[ωB97X-D3(BJ)] the gas-phase protolysis WOClI3 + HI → WOI4 + HCl: r(W–I) for the bond formed in the first product = 2.63 Å, first-product Mayer bond order for the newly created W–I bond = 1.11, Hirshfeld charge of W in the first product = 0.48 e, distance between the newly bonded H and Cl atoms in the second product = 1.28 Å, Mayer bond order of the second product's new hydrogen–chlorine bond = 0.99